Computed values

## Pt6ZnSb in No. 225
r²SCAN+rVV10 results
electronic DOS in a window of about ±0.4 eV centered on the Fermi energy: 0.523 states/eV per atom

## Mo8Cr(110) surface in No. 139, film 13.1 angstroms in thickness
HSEsol results
electronic DOS in a window of about ±0.2 eV centered on the Fermi energy: 0.541 states/eV per atom

## BaV2F12 in No. 1
HSE06+D3(BJ) results
calculated energy band gap: 5.0 eV

## Cs4BeP2 in R-3m, (11-20) surface, 9.0 Å film
HSE results
surface formation energy: 0.2 J/m^2

## Cs2SeCl6 (cesium hexachloroselenate(IV)) in No. 225, (110) face, film 10.9 angstroms in thickness
MS0 results
remark: doubtful: it includes the strain energy of another functional's geometry
surface formation energy: 0.1 J/m^2

## TaW5(100) surface in No. 12, film 4.8 angstroms in thickness
BEEF-vdW results
E_vac − EF: 4.4 eV

## Fe2CoNi5 in No. 55, neutral vacant nickel site (site 3 of 3), supercell size: 32 atoms
GGA-PBEsol results
electronic DOS in a window of about ±0.4 eV centered on the Fermi energy: 0.833 states/eV per atom
spin polarization ratio near the Fermi energy: -49.04 %
net magnetic moment of the simulation cell (spin only): 40.25 μB
largest single-site spin moment (m_max): 2.843 μB

## Sn2ZrTiO6 in I4mm
DFT-LDA results
mean atomic volume: 13 Å³ per atom